Calculated properties

[r2SCAN meta-GGA] W5Mo6Cr (space group Immm): magnetic moment at the Cr site = 1.08 Bohr magnetons
[r2SCAN+rVV10] CmH2At (space group R-3m): ΔE to next VB (same spin) = 0.14 eV